DFT results

Sr8Ru4WTeO24 (C2/m)
functional: hybrid DFT (HSE06)
calculated band gap: 2.66 eV

Cu3GaO6 (C2/m, no. 12)
functional: r2SCAN+rVV10
magnetic moment: 0.00 μB/atom

CdPbAs8 (P-1, no. 2)
functional: r2SCAN+rVV10
formation energy: -0.01 eV/atom

SrSn2Bi2As2 (R-3m, no. 166)
functional: DFT (r2SCAN)
formation energy: -0.42 eV/atom

Cu3In3Ga2P2S6 (P-42c, no. 112)
functional: HSE06, with r2SCAN's spin-orbit correction
calculated band gap in the cell: 1.60 eV

CsBC2O6 (I-42d, no. 122), (1 1 0) face
functional: DFT (r2SCAN)
ionization potential: 7.62 eV

BiPO4 (P213)
functional: DFT (r2SCAN)
shear modulus: 40 GPa
Young's modulus: 96 GPa

La2FeIrO6 (P21/c, no. 14)
functional: r2SCAN+U
calculated band gap: 1.23 eV